According to PBE, InAlAsSb (R3m) has a volume of 30 Å³ per atom.
According to PBEsol, the Ti3N2(0001) surface (R-3c) (9.5 Å film) has a workfunction of 4.7 eV.
At the PBE+D3(BJ) level, a freestanding sheet of ordered Hf0.8Ti0.2S2 (C2/m) (1 layer) shows an electron affinity (EA) of 5.6 eV.
According to r2SCAN, Bi substituting for Hf (next to 3 C and 3 N) in Hf2ZrCN2 (P3m1) (1 in 8) has a length of lattice vector a of 3.284 Å, a unit-cell parameter c of 8.035 Å, an average distance from the dopant site to its 6 nearest neighbors of 2.455 Å and a volume change per atom of 3.328 %.
According to PBEsol, the (100) surface of KNi2Se2 (I4/mmm) (3.9 Å film) has a mean distance to the closest neighbouring atom of 2.442 Å, a slab thickness d between the centres of the outermost atoms of 3.032 Å and a shortest interatomic contact of 2.224 Å.
At the LDA level, the Al2O3(11-20) surface (R3m) (6.0 Å film) shows an IP of 6.9 eV.
According to PBE+D3(BJ), Se substituting for Cl in alpha-MgCl2 (R-3m) (under +2% of biaxial strain in the (0001) plane, 3.12% Se) has a length of lattice vector a of 3.689 Å, a unit-cell parameter c of 17.32 Å, an average distance from the dopant site to its 3 nearest neighbors of 2.614 Å and a volume change per atom of -0.117 %.
At the WC level, substitutional Pb on the Ag site (Pb(Ag)) in Cs2AgBiF6 (Fm-3m) (1 in 4) (remark: doubtful) shows a net spin magnetisation per cell of 0.231 Bohr magnetons and a maximum local spin moment of 0.058 Bohr magnetons.
At the PET-OMAD-S (machine-learned potential) level, Pb3Si3N8 (C2) shows a Hill-averaged shear modulus G_H of 59.71 GPa, a polycrystalline Young's modulus (Hill) of 157.5 GPa and a polycrystalline Poisson's ratio ν (Hill average) of 0.319.
At the r2SCAN level, Zn on a lattice site (Zn(W)) in body-centered cubic W (1 in 32) shows a density of states within about 0.4 eV of the Fermi energy of 0.398 states/eV per atom.
Experimentally, MoTe2 (P63/mmc) has an ionisation energy of 4.9 eV ((0001) face, photoemission). At the rev-vdW-DF2 level, a sheet of 2H-MoTe2 (P63/mmc) (3 layers) shows an IP of 5.0 eV.
When Nb2O5 (phase not stated) is measured, the ionisation energy is 7.79 eV. According to PBEsol, the Nb2O5(010) surface (Pmmn) (6.5 Å film) has an IP of 5.6 eV.
At the PBE level, the (001) surface of RuIr (Pmmn) (14.2 Å film) shows a surface formation energy of 3.5 J/m^2.
At the PBE level, the RhWO2S2(010) surface (Cmmm) (12.0 Å film) shows a workfunction of 5.5 eV.
At the MACE-MPA-0 (machine-learned potential) level, Ta3WMo2 (Amm2) shows a Hill-averaged shear modulus G_H of 86.72 GPa, a polycrystalline Young's modulus (Hill) of 236.1 GPa and a polycrystalline Poisson's ratio ν (Hill average) of 0.361.
When MoS2 (P63/mmc) is measured, the electron affinity is 4 eV. At the PBE+D3(BJ) level, a freestanding sheet of 3R-MoS2 (4 layers) (remark: doubtful) shows an electron affinity (EA) of 4.5 eV.
According to HSE06, a sheet of 1T-HfS2 (P-3m1) (3 layers) has a theoretical direct band gap of 2.810 eV.
According to PBE, CoAlO3 (R-3) (remark: doubtful: it includes the strain energy of another functional's geometry) has a heat of formation of -1.9 eV per atom.
At the PBE0 level, a neutral In interstitial (In(i)) in Sc2YInO6 (R3) (40-atom cell) (remark: doubtful) shows a theoretical largest E_g near the Fermi energy of 2.049 eV.
According to r²SCAN+rVV10, Ga substituting for Mo (next to 6 S) in Mo2S3Se (R3m) (1 in 8) (remark: doubtful: it includes the strain energy of another functional's geometry) has an energy of substitution of 4.6 eV.
According to RPBE, La2AsN (P4/mmm) has a volume of 25 Å³ per atom.
According to LDA, substitutional As on the Si site (As(Si)) (site 3 of 4) in ordered TiSi0.875Ge0.125 (C2/m) (1 in 14) (remark: doubtful: it includes the strain energy of another functional's geometry) has an energy of substitution of -0.2 eV.
According to PBE+D3(BJ), a freestanding sheet of WSeS (P-3m1) (2 layers) has an electron affinity (EA) of 4.3 eV.
At the PBE level, a neutral O vacancy (V(O)) (site 2 of 7) in TaNbO5 (Pmm2) (28-atom cell) shows a theoretical largest E_g near the Fermi energy of 2.320 eV and a theoretical HOMO-LUMO gap of 0.000 eV.